DFT results

[r2SCAN+U] Mg3MnO2(BO3)2 (C2/m), (11-1) surface, ending in O over O and O: moment within spheres of topmost atoms (Mn) = 2.59 μB
[r2SCAN+U] orthorhombic VPO4 (112) (Cmcm), outermost layer O, subsurface O: moment within spheres of topmost atoms (V) = 1.52 μB